Crystal  Space group  Theory  Remark  Formation energy per atom [eV atom⁻¹]
ordered Si<sub>0.5</sub>Sn<sub>0.5</sub>  #186  revTPSS  doubtful: it includes the strain energy of another functional's geometry  0.2
C15 CaIr<sub>2</sub>  #227  vdW-DF2  -  -0.7
La<sub>2</sub>Co<sub>12</sub>As<sub>7</sub> (lanthanum cobalt arsenide)  #174  PBE  -  -0.4
Co2CS  Pmn21  PBE  -  0.1
ordered Sn<sub>0.25</sub>Si<sub>0.25</sub>Ge<sub>0.5</sub>  #8  PET-OMat-S (machine-learned potential)  -  0.1
Li-Mg-Ga compound LiMg<sub>14</sub>Ga  #38  PBE  doubtful: it includes the strain energy of another functional's geometry  0.0
ZnSnO2  P4mm  PBEsol+D3  -  -1.2
Mn-Fe-Pt-Ni compound MnFePtNi  #47  PET-OMat-S (machine-learned potential)  -  -0.2